Computed values

Compound & Symmetry & Case & Method & Remark & Result \\
\hline
interstitial H in amorphous In-Ga-Zn oxide (In:Ga:Zn = 3:1:1) & - & 168-atom sample no. 4, Fermi level at the conduction band minimum, against ½H2 & DD-PBE0 & a learned potential made the glass; not checked against measurements; includes a lasting rearrangement of the glass & formation energy at the most stable site (charge -1, as a hydroxyl beside two trapped electrons) 0.11 eV \\
silicon-I & - & substitutional gallium dopant neighboring a substitutional gold dopant, overall spin moment 1 μB when the defect charge is +1, 2 μB when it is 0 & hybrid DFT (HSE06) & the spin is unsure; such barriers missed their lab check, and real ones can be far lower & Marcus capture barrier (electron capture at charge +1) 2.23 eV; Marcus capture barrier (hole capture at charge 0) 0.04 eV \\
amorphous GaZnO_x (Ga/Zn = 5/1) & - & Ga atom (bonded to 4 O at 1.79 to 1.91 Å), pristine, quenched model 6 & DFT (r2SCAN) & such values missed their lab check; a learned potential made the glass & quadrupole coupling C_Q of ⁷¹Ga 14.5 MHz; field-gradient asymmetry η 0.53 \\
4H-silicon carbide & - & rhodium replacing silicon, 4H polytype, charge -1, spin 1, on the hexagonal site of Si, about Cs symmetry, nucleus: C with 4 Si at 1.87 to 1.89 Å, 4.77 Å from the atom with the most spin, mean of 2 alike & PBEsol on HSE06 geometries & the ground state is unsure & isotropic ¹³C hyperfine coupling a 10.7 MHz; axial ¹³C hyperfine coupling b (A∥ = a + 2b) 0.86 MHz; net spin on the atom (in its Voronoi cell) 0.019 electrons \\
NiO (100) surface, no adsorbates & - & etch step CCl4(g) → CCl3 (on 2 Ni) + Cl (on 1 Ni), where the CCl3 is held only through its Cl, with no bond from its C to the surface (CCl4 breaking its C-Cl bond), surface area of 1.38 nm² per cell & r2SCAN+rVV10 & no Hubbard U & zero-point correction to the activation barrier (from the adsorbed state) -0.04 eV; zero-point correction to the transition-state energy (relative to the separated reactants) -0.02 eV; zero-point correction to the adsorption energy before reaction 0.02 eV; zero-point correction to the reaction energy (from the separated reactants to the product) 0.00 eV \\
IGZO & P2/m, #10 & gallium monovacancy neighboring antisite zinc on the gallium sublattice, ordered cation arrangement, net magnetization 4 μB (q = +2), 3 μB (q = +1) & hybrid DFT (HSE06) & the same atoms are lower as another defect & transition level above valence band (+2/+1) 0.16 eV; transition level below conduction band (+2/+1) 2.86 eV \\
reaction of the SiCN model cluster Si(CH3)2(NH2)-NHSiH3 with OH⁻ and N(CH3)4⁺ in water that breaks the Si–N bond & - & with 3 extra water molecules treated explicitly, 1 mol L⁻¹ preassembled etchant, via an associative pathway & PBE0-D3(BJ)/SMD//B3LYP-D4 & this method missed its lab check; the change with temperature is unreliable; ωB97M-V's Si-N barriers are far below those from measured etch rates & log10 of the Eyring rate per bond in s⁻¹ (80 °C, 1 mol/L of preassociated etchant) -0.5 \\
single K atom on unsupported 1H-phase MoSe2 monolayer with a Mo vacancy and three of the Se atoms bonded to it also missing, cut from the upper face & - & adatom site after deposition from below & r2SCAN+rVV10 & - & Bader charge of K 0.86 e; Hirshfeld moment of K 0.03 μB; net spin moment 1 μB; shortest K-Se distance 3.40 Å; shortest K-Mo distance 3.63 Å \\